Simulation summary

formula  space group  case  functional  mean nearest-neighbour distance [Å]  average distance from the Cs site to its 8 nearest neighbors [Å]
orthorhombic CsH2Pt  Cmcm, no. 63  fixed FrPtH2 cell  r²SCAN  2.085  3.343